Within r²SCAN+rVV10, CsK3Cu2As2 (space group Pm) is found to have an electron effective mass of 0.38 m_e.

Ni15PdGe4 (space group P4/mmm) was studied in r2SCAN, where its electrons per atom (filled shells, Ni 3d) equals 8.9, its band centre from the Fermi level (filled shells, Ni 3d) equals -2.06 eV, its electrons per atom (filled shells, Pd 4d) equals 9.3, its band centre from the Fermi level (filled shells, Pd 4d) equals -3.61 eV, its electrons per atom (filled shells, Ge 4s) equals 1.5 and its band centre from the Fermi level (filled shells, Ge 4s) equals -9.89 eV.

Within r2SCAN, Pt₄B₃ (space group C2/c) is found to have a shear modulus of 32.7 GPa, a Young's modulus of 93.7 GPa, a Poisson ratio of 0.43, a density of 15.3 g/cm³, a hydrostatic bulk modulus of 231 GPa and a universal anisotropy index of 8.8.

Within r²SCAN+rVV10, La₆Au₂NS (space group P2₁/c) is found to have a mean Bader charge (La) of 1.25 e, a mean Bader charge (Au) of -2.07 e, a mean Bader charge (N) of -1.84 e and a mean Bader charge (S) of -1.50 e.

Within r²SCAN+rVV10, C7H5ONS (space group P21) is found to have a nearest neighbours (H–N) of 1.02 Å, a nearest neighbours (C–H) of 1.08 Å, a nearest neighbours (C–N) of 1.35 Å, a nearest neighbours (C–O) of 1.37 Å, a nearest neighbours (C–C) of 1.38 Å and a nearest neighbours (C–S) of 1.65 Å.

Within r2SCAN, SrMg5Sn2 (space group Immm) is found to have a nearest neighbours (Mg–Sn) of 2.89 Å and a nearest neighbours (Sr–Sn) of 3.47 Å.

Within r²SCAN+rVV10, BAsSe4 (space group I-4) is found to have an electron density of states mass of 0.61 m_e, an effective density of conduction states at 300 K of 1.2e+19 per cm³, a distance to the next conduction band of 1.90 eV, a hole mass of 0.48 m_e, a hole density of states mass of 0.49 m_e and an effective density of valence states at 300 K of 8.5e+18 per cm³.

Mg₂RhPt (space group P4/mmm) was studied in r2SCAN, where its states at the Fermi level per eV per atom of its element (Rh 4d) equals 0.47 and its states at the Fermi level per eV per atom of its element (Pt 5d) equals 0.22.

Within r2SCAN, KRhO₂ (space group R-3m) is found to have an electron density of states mass of 4.4 m_e, an effective density of conduction states at 300 K of 2.3e+20 per cm³, a distance to the next conduction band of 0.80 eV, a hole mass of 8.0 m_e, a hole density of states mass of 22 m_e and an effective density of valence states at 300 K of 2.6e+21 per cm³.

Within r²SCAN+rVV10, LaAuBi (space group P6₃/mmc) is found to have a shear modulus of 32.1 GPa, a Young's modulus of 82.9 GPa, a Poisson ratio of 0.29, a density of 10.7 g/cm³, a hydrostatic bulk modulus of 64.0 GPa and a universal anisotropy index of 0.46.

Ba₂CoSbO₆ (space group I4/mmm) was studied in r²SCAN+U, where its electrons per atom (filled shells, Sb 5p) equals 1.1, its band centre from the valence band top (filled shells, Sb 5p) equals -4.46 eV, its electrons per atom (filled shells, O 2p) equals 5.2 and its band centre from the valence band top (filled shells, O 2p) equals -1.91 eV.

Bi₇O₄(PO₄)₄ (space group P-1) was studied in r2SCAN, where its elastic constant (C45) equals 3.0 GPa, its elastic constant (C46) equals 3.2 GPa and its elastic constant (C56) equals 2.2 GPa.